First-principles data

| formula | space group | functional | result | experimental value |
|---|---|---|---|---|
| La4Ni3O10 | Cmce, No. 64 | r²SCAN | density 7.15 g/cm³; energy above competing phases -3 meV/atom; cohesive energy 6.11 eV/atom; states at Fermi level 0.11 per eV per atom | La4Ni3O10 (Fmmm): density = 7.16 g/cm³ (powder, 298 K, from literature cell parameters, X-ray density) |
| cotunnite-type SnCl2 | - | r2SCAN+rVV10 | density 4.01 g/cm³; energy above competing phases -231 meV/atom; cohesive energy 3.25 eV/atom | density = 3.9 g/cm³ (298 K), cohesive energy = 217 kcal/mol, or 3.14 eV per atom (298 K) |